Calculations on Ca1 Cu1 F6 Na1 (space group P-31c) with r2SCAN yield a Cu atomic magnetic moment μ(Cu) of 1.22 Bohr magnetons and a F atomic magnetic moment μ(F) of 0.13 Bohr magnetons. With r2SCAN, we obtain for Au1 Fe4 Ta1 (space group F-43m) a Ta atomic magnetic moment μ(Ta) of -0.79 Bohr magnetons, a Fe atomic magnetic moment μ(Fe) of 2.62 Bohr magnetons and an Au atomic magnetic moment μ(Au) of 0.04 Bohr magnetons. Calculations on Ba2 Fe1 O6 Sn1 (space group P4/mmm) with r2SCAN+U yield a Fe atomic magnetic moment μ(Fe) of 3.56 Bohr magnetons. With r2SCAN, we obtain for Sc5 Y1 (space group R32) an Y atomic magnetic moment μ(Y) of 0.31 Bohr magnetons. Calculations on CrFe2Pd8 (space group C2/m) with r2SCAN yield a Cr atomic magnetic moment μ(Cr) of -3.41 Bohr magnetons and a Fe atomic magnetic moment μ(Fe) of 3.49 Bohr magnetons. Calculations on Mo3 Si4 U2 (space group P2₁/c) with r2SCAN yield a U atomic magnetic moment μ(U) of 1.97 Bohr magnetons. Calculations on Cr4 Mg1 S8 (space group F-43m) with r2SCAN yield a Cr atomic magnetic moment μ(Cr) of 2.61 Bohr magnetons. Calculations on C₁₈H₁₆CoN₁₄O₂ (space group P-1) with r2SCAN+rVV10 yield a Co atomic magnetic moment μ(Co) of 2.57 Bohr magnetons. With r2SCAN, we obtain for L12 Fe₃Ni (space group Pm-3m) a Fe atomic magnetic moment μ(Fe) of 2.94 Bohr magnetons and a Ni atomic magnetic moment μ(Ni) of 0.76 Bohr magnetons. With r2SCAN+rVV10, we obtain for C7H5CuN3O2 (space group Pnma) a Cu atomic magnetic moment μ(Cu) of 0.63 Bohr magnetons and an O atomic magnetic moment μ(O) of 0.06 Bohr magnetons. Calculations on Co1 Fe3 W2 (space group P6₃/mmc) with r2SCAN yield a W atomic magnetic moment μ(W) of 0.08 Bohr magnetons, a Fe atomic magnetic moment μ(Fe) of 2.59 Bohr magnetons and a Co atomic magnetic moment μ(Co) of 1.81 Bohr magnetons. With r2SCAN+rVV10, we obtain for Gd1 K1 Te6 Th1 (space group Amm2) a Gd atomic magnetic moment μ(Gd) of 7.05 Bohr magnetons.